When TiAlC₂ (space group P4/mmm, tetragonal) is calculated with PBEsol, the resistivity times mean free path, ρλ (mean over directions) is 7.790 10⁻¹⁶ Ω m², the resistivity times mean free path, ρλ (in the basal plane) is 8.268 10⁻¹⁶ Ω m², the resistivity times mean free path, ρλ (along c) is 6.982 10⁻¹⁶ Ω m², the Poisson's ratio (Hill average) is 0.289, the longitudinal speed of sound in a polycrystal is 9.467 km/s and the transverse speed of sound in a polycrystal is 5.158 km/s. We ran PBEsol on HfIr₂Cu (space group I4/mmm, tetragonal) and found that its resistivity times mean free path, ρλ (mean over directions) is 9.348 10⁻¹⁶ Ω m², its resistivity times mean free path, ρλ (in the basal plane) is 8.748 10⁻¹⁶ Ω m², its resistivity times mean free path, ρλ (along c) is 10.83 10⁻¹⁶ Ω m², its Poisson's ratio (Hill average) is 0.337, its longitudinal speed of sound in a polycrystal is 4.526 km/s and its transverse speed of sound in a polycrystal is 2.244 km/s.